Simulation summary

SrMg2InSn (I4mm) by r²SCAN (remark: without LO-TO splitting) -> highest-frequency Γ mode without LO–TO splitting 234 cm⁻¹
Ca3IrC4 (C2/m) by HSE -> density of electronic states g(E) within roughly 0.2 eV on either side of the Fermi level 0.174 states/eV per atom, modulus of rigidity (Hill average) 32.27 GPa, E_VRH 84.02 GPa, Voigt-Reuss-Hill Poisson ratio ν_VRH 0.302, polycrystalline longitudinal sound velocity 4.961 km s⁻¹, aggregate shear-wave velocity VS 2.644 km s⁻¹
MgLuNO (#51) by r2SCAN+D3(BJ)-ATM -> computed Eg^dir 1.754 eV
TaRu5Si4 (#123), at 2 gigapascals by HSE -> computed Eg 0.00 eV
ordered Na1.25Li0.75S (#6) by GGA-PBEsol -> volume per atom 18.7 A^3/atom
Al3GaC2O2 (Fmm2), +1.6% uniaxial strain along [010] by HISS -> computed Eg 2.58 eV
TaNbCu3Al3 (P4mm), +3% biaxial strain in the (001) plane by GGA-PBEsol -> volume per atom 14.9 A^3/atom
Ir4PdPt3 (#139), fixed Co4PdPt3 cell by HSEsol (remark: doubtful: it relaxed to a cell whose proportions differ from the given one's by over 8%) -> density of electronic states g(E) within roughly 0.2 eV on either side of the Fermi level 0.721 states/eV per atom
ScAlTe3 (#11) by LDA -> formation energy per atom -0.73 eV atom⁻¹
CaCdCu4O6 (#25), (100) biaxial strain, ε = +3% by HSE12s -> computed Eg 0.00 eV
TiO2 (#160) by rVV10 (remark: without LO-TO splitting) -> highest-frequency Γ mode without LO–TO splitting 720 cm⁻¹ [lab value: TiO2 (rutile, P42/mnm): highest zone-centre phonon = 826 cm⁻¹ (Raman-active B2g mode)]
Ba2MgInZn2Ga4 (C222), -1.5% biaxial strain in the (001) plane by HSE (remark: doubtful) -> density of electronic states g(E) within roughly 0.2 eV on either side of the Fermi level 0.359 states/eV per atom
Mg2Si2PSbAs2 (#5), (001) biaxial strain, ε = -3% by vdW-DF3-opt1 -> volume per atom 23.3 A^3/atom
Ba3Ga2O6 (#139) by r²SCAN -> formation energy per atom -2.54 eV atom⁻¹
Ba2AuP (R3m) by evGW0@r2SCAN -> computed Eg 1.32 eV
TaW2Ru (C2/m) by GGA-PBEsol -> electron-phonon resistivity at 300 K 16.8 micro-ohm cm
Cu2TiSnO6 (#25) by r2SCAN+D3(BJ) (remark: not the ground state) -> volume per atom 11.6 A^3/atom
CrPt2Pd (#123) by SevenNet-l3i5 (machine-learned potential) -> highest zone-center phonon frequency of the computed cell 235.1 cm⁻¹
GaAlS3 (#9) by GGA-PBEsol -> bulk modulus 34 GPa
ZnGa2S2Te2 (#5) by GGA-PBEsol (remark: without LO-TO splitting) -> highest-frequency Γ mode without LO–TO splitting 319 cm⁻¹
FeN (#139) by PBEsol+SOC -> net magnetic moment μ 0.00 μ_B/atom
rock-salt SrO, +1% strain applied along the [110] axis by GGA-PBEsol -> total energy per atom referenced to zero strain 0.714 meV atom⁻¹, uniaxial stress σ (positive in tension) 1.411 GPa
Cu2ZnIn2Se2S3 (Cm) by SevenNet-0 (machine-learned potential) -> modulus of rigidity (Hill average) 18.06 GPa, E_VRH 48.74 GPa, highest zone-center phonon frequency of the computed cell 280.4 cm⁻¹, energy relative to the composition-weighted average of Cu2ZnIn2S5 and Cu2ZnIn2Se5 in their Cm forms 3.393 meV atom⁻¹, Voigt-Reuss-Hill Poisson ratio ν_VRH 0.349, polycrystalline longitudinal sound velocity 3.982 km s⁻¹
Ga2BAs2Sb (#44) by PET-OMat-S+D3(BJ) (machine-learned potential) -> bulk modulus 76 GPa